Calculated properties

O_i near the a-HfO₂/a-SiO₂ interface, 1.8 Å into the amorphous HfO2 from interface 2, bonded to 4 Hf at charge +2, bonded to 2 Hf + 1 Si at charge -2; DFT-r2SCAN (remark: one site in one model; includes a wider rearrangement of the stack; the defect moves or rebonds away from this site; not converged with the cell's size; its depth differs with its charge; the same calculation in HSE06 missed its lab check); transition level above valence band of amorphous HfO2 (0/-2): 0.80 eV